With r2SCAN on HSE06 geometries, we obtain for Ta on Si's site in diamond cubic Si (Fd-3m) (charge -1, spin 1, about Td symmetry, nucleus: Si with 4 Si at 2.35 to 2.36 Å, 7.72 Å from the atom with the most spin, mean of 12 alike) (remark: the isotropic part lacks core polarization) an isotropic hyperfine constant a(²⁹Si) of -1.67 MHz and a silicon-29 dipolar hyperfine coupling constant (A∥ − A_iso)/2 of 0.08 MHz.